| compound | space group | method | bulk modulus [GPa] |
|---|---|---|---|
| ordered Si₀.₅Sn₀.₁₂₅Ge₀.₃₇₅ | P-43m, #215 | DFT (r2SCAN) | 78 |
| SnSi3Ge4 | P-43m | DFT (PBEsol) | 73 |
| HfZr3Nb4N8 | P-6m2 | PET-MAD-S 1.6 (machine-learned potential) | 243 |
| FeAl₂F₉ | P-3m1, #164 | DFT (PBE) | 115 |